First-principles data

Formula & Symmetry & System & Functional & Substitution energy [eV] \\
\hline
BaRh$_{4}$Si$_{4}$ & I4/m & As substitutional on Si, substituted fraction x = 1/12 & SevenNet-l3i5 (machine-learned potential) & 0.72 \\